First-principles data

HSE06 on r2SCAN geometries gives a Zn atom (bonded to 4 O at 1.91 to 2.11 Å) in amorphous InGaZnO4 (defect-free, quenched sample 5) (remark: such values missed their lab check; a learned potential made the glass) a quadrupole coupling C_Q of ⁶⁷Zn of 24.6 MHz.
ωB97M-V//ωB97X-D3(BJ) predicts that YCl3(NH3) → YCl2(NH3) + Cl (gas phase) (remark: not checked against measurements) has a bond dissociation energy at 0 K of 5.74 eV.
HSE06 ΔSCF predicts that an O atom (bonded to 3 Al at 1.83 to 1.92 Å and 1 Hf at 2.38 Å; 0.8 Å into the amorphous Al2O3 from the interface) in a stack of orthorhombic HfO2(100) film on an amorphous Al2O3 substrate (remark: atoms' shifts narrowly missed their lab check; one small model of the interface; the band offset between the layers probably has the wrong sign) has a core-level O 1s binding-energy shift (relative to the mean line inside the orthorhombic HfO2) of 0.84 eV.
HISS gives V_O with added S near the a-Al2O3/a-InGaZnO4 interface (at a depth of 2.0 Å in amorphous Al2O3 from interface 1) (remark: one site in one model; shallow levels aren't counted) a stable charge with the Fermi level at the VBM of amorphous InGaZnO4 of 2 e and a stable charge with the Fermi level at the CBM of amorphous InGaZnO4 of 0.00 e.
optB88-vdW//rev-vdW-DF2 predicts that the decomposition CH3CH2C* → CH3CHC* + H* over Si-terminated PtSi(011), indexed with b < a < c (remark: the same calculation in rev-vdW-DF2 missed its lab check; the surface itself rearranges) has an activation barrier from the adsorbed reactant of 0.80 eV.
ωB97M-V//ωB97X-D3(BJ) predicts that the gas-phase reaction e + C2F3Cl → CF2⁺ + CFCl + 2e (parent molecule: chlorotrifluoroethylene) has a thermochemical threshold energy at 0 K of 14.82 eV.
optB88-vdW//rev-vdW-DF2 gives the elementary step MoO(NH)(OH)Cl* → Mo(NH)(OH)Cl* + O* on β-Mo2N(001) (Mo/N termination) (remark: this method puts whole depositions too far uphill) a reaction energy (each species adsorbed separately) of 0.94 eV.
r2SCAN predicts that the Σ5 (310)[001] symmetric tilt grain boundary in diamond-cubic Ge has a radius of the largest interstitial hole, to the nearest nucleus of 2.63 Å.
r2SCAN+rVV10 gives the reaction NH2* + H* → NH3(g) (recombinative desorption) at two neighbouring top atoms (B-NH2 and Ga-H) on H-passivated GaN(0001), except at the reaction site (θ(H) = 3/4, in-plane cell area 1.05 nm²) (remark: this method missed its lab check on barriers; the reference surface relaxed to a lower form) an activation barrier of 1.40 eV, a reverse barrier (from the adsorbed products) of 0.48 eV and an overall barrier (largest rise from any state to a later one, desorption included) of 2.27 eV.
PBE0-D3(BJ) on r2SCAN+rVV10 geometries predicts that one CH4 molecule in OSG network (SiCOH) of composition Si22C22O33H66 with as many CH3 groups as silicon atoms (remark: not checked against measurements; the glass is a bond-switching model) has a solution energy at the lowest site (from the free gas, negative if bound, median over 5 cells) of -0.25 eV.
HSE06 gives fluorine incorporated in place of oxygen in an amorphous oxide of In, Ga and Zn in the atomic ratio 10:1:1 (O site originally coordinated by three In atoms at 2.01, 2.12 and 2.14 Å) (remark: a learned potential made the glass; not checked against measurements; one site in one model) a transition level below conduction band (+1/-1) of -0.84 eV.
scalar-relativistic r2SCAN predicts that an isolated pair of neutral H and Ti atoms (lowest electronic state found, positive if the Ti end is positive) has a dipole moment (0.6 Å apart) of 1.03 D, a dipole moment (0.7 Å apart) of 1.22 D, a dipole moment (0.8 Å apart) of 1.26 D, a dipole moment (0.9 Å apart) of 1.24 D, a dipole moment (1 Å apart) of 1.26 D and a dipole moment (1.1 Å apart) of 1.30 D.
PBE0-D3(BJ)//ωB97X-D3(BJ) gives the gas-phase ion-pair dissociation e⁻ + ZnH(SiH3) → Zn(SiH3)⁺ + H⁻ + e⁻ (remark: not checked against measurements) a thermochemical threshold energy at 0 K of 9.39 eV.
rev-vdW-DF2 gives an ordered monolayer of the amine C6H7N (R-NH2 → RNH2*, R = phenyl) on clean Co(0001) (molecules packed at 4.76 per nm², 2 to a cell) (remark: not checked against measurements) a reaction energy per molecule (from the uncoated surface and the gas, negative if favourable) of -0.77 eV, a reaction energy per area (from the uncoated surface and the gas, negative if favourable) of -3.7 eV/nm² and a work function of the uncoated surface of 5.23 eV.
r2SCAN+rVV10 predicts that B-Y co-doped wurtzite AlN with 4.17% B and 4.17% Y on the cation sites (relaxed lattice parameters and positions (zero stress), one Al44B2Y2N48 SQS, no configurational averaging) (remark: the same calculation in HSE06 missed its lab check) has a calculated band gap (counting any defect levels) of 4.61 eV.
B3LYP-D4/C-PCM predicts that the third transition state for Si–N bond breaking in silicon nitride wet etching by aqueous OH⁻ (cluster model Si(NHSiH3)F2-NHSiH3) (3 further explicit waters, etchant at 1 mol/L, associative path; at this point: Si-N breaks and H transfer) has a Si-N distance (bond to the leaving group) of 2.104 Å and a magnitude of the imaginary frequency of 722 cm-1.
transition-state theory with Eckart tunneling on r2SCAN-D4//ωB97X-D3(BJ) predicts that the gas-phase oxidative addition Rh(acac) + SiH2Cl2 → Rh(SiH2Cl)(acac)Cl (acac: acetylacetonate) (remark: the same calculation in ωB97M-V missed its lab check on rates; in ωB97M-V at 300 °C it's limited by collisions, so only an upper bound; a ground state's spin is unsure; needs a change of spin, so may be far slower; overstated, as the saddle lies below the reactants; may be far slower at low pressure) has a log10 of the rate constant in cm³ molecule⁻¹ s⁻¹ (100 °C, singlet path, high-pressure limit) of -9.6, a log10 of the rate constant in cm³ molecule⁻¹ s⁻¹ (200 °C, singlet path, high-pressure limit) of -9.5, a log10 of the rate constant in cm³ molecule⁻¹ s⁻¹ (300 °C, singlet path, high-pressure limit) of -9.5 and a log10 of the rate constant in cm³ molecule⁻¹ s⁻¹ (400 °C, singlet path, high-pressure limit) of -9.4.
scalar-relativistic CCSD(T) gives a neutral As atom interacting with a neutral Mo atom in vacuum (lowest-lying state found, measured from the free-atom dissociation limit) (remark: not checked against measurements) an interaction energy (1.8 Å apart) of 1.210 eV, an interaction energy (2 Å apart) of -1.700 eV and an interaction energy (2.2 Å apart) of -2.424 eV.
rev-vdW-DF2 predicts that the reaction Cu(acac)2* → Cu(acac)* + acac* on Al-terminated θ-CuAl2(001) precovered with 1.6 acac per nm² (1.83 nm² cell, acac: acetylacetonate) (remark: this method missed its lab check on clean surfaces' barriers; the surface itself rearranges; the layer rearranges into a higher form than its reference, and a lower one may exist; it may split as it lands; the barrier may be far too high, as the path may not begin at the reactant's lowest pose; the saddle has no imaginary mode on a rigid slab) has an activation barrier from the adsorbed reactant of 0.78 eV.
r2SCAN predicts that Fe at an interstitial site (Fe_i) in HfZrO4 (hafnium zirconate) in Pc, No. 7 (alloy with ordered site occupancies, in the most stable geometry found along its diffusion pathway) (remark: a rival form or path lies close; not checked against measurements) has a relaxation volume (charge 0) of 10.5 Å³.
ωB97M-V//r2SCAN+rVV10 predicts that the etch reaction 1/2 Y2O3(s) + 3 H(Me2amd)(g) → Y(Me2amd)3(g) + 1.5 H2O(g) (Me2amd = N,N'-dimethylacetamidinate) of Y2O3 (bulk) in Ia-3 (remark: only r2SCAN+rVV10 has a lab check's verdict) has an overall reaction energy per atom removed of 2.20 eV.
r2SCAN predicts that an N vacancy near the interface of SiO2 on the polar faces of GaN (1.3 Å into the GaN from interface 1, the Ga face, (0001), of GaN against SiO2, total charge +1, reaction: the N vacancy + H2 → 2 H on its cations) (remark: one path at one site in one model; not checked against measurements) has a forward barrier of 1.26 eV, a reverse barrier of 1.87 eV and a reaction energy (final less initial state) of -0.61 eV.
HSE06 predicts that a N–N defect pair (N_O–N_O) in beta-gallia (charge -1, spin 1/2, on the O site with 3 Ga at a mean 1.87 Å and the O site with 3 Ga at a mean 1.87 Å, about C2h symmetry, nucleus: O with 4 Ga at 1.88 to 2.15 Å, 2.88 Å from the atom with the most spin, mean of 4 alike) (remark: this charge is never the stable one; the sign means little, as η is near 1) has a quadrupole coupling eQVzz/h of ¹⁷O of -2.13 MHz and a field-gradient asymmetry η of 0.95.
r2SCAN gives interstitial O in amorphous In-Ga-Zn oxide (In:Ga:Zn = 2:3:1) (mean over sites) (remark: a learned potential made the glass; not checked against measurements, and a related check on crystals missed; the RPA puts such levels lower in energy) a transition level below conduction band (0/-2) of 0.95 eV.